Simulation summary

TiMo3N4 [No. 164] by DFT-LDA -> volume 10 Å³/atom
Mg2CuAlSe4 [No. 121], (100) plane strained biaxially by -1.5% by r²SCAN -> volume 24 Å³/atom